adsorbed (CH$_3$)$_3$CNH on Si-terminated tetragonal MoSi$_2$(112) / rev-vdW-DF2 (remark: this method missed its lab check) / formation energy (gas-phase references: CH$_4$, NH$_3$, H$_2$): 1.40 eV
single N-for-O substitution in an amorphous oxide with cation composition In:Ga:Zn = 1:1:4, E$_F$ = E$_C$, relative to ½N$_2$ and ½O$_2$, O site bonded in the pristine host to Zn at 1.87, 1.92 and 1.93 Å and In at 2.24 Å / r2SCAN (remark: a learned potential made the glass; not checked against measurements, and a related check on crystals missed; one site in one model; in a larger cell the conduction band may take its electrons) / defect formation energy E^f[X^q] for q = -1: 4.40 eV